First-principles data

With r2SCAN+SOC, we obtain for the Re_Ir defect in CuAu-type IrNb (1 of 16 replaced) (remark: doubtful: it includes the strain energy of another functional's geometry) a substitution energy of 1.67 eV.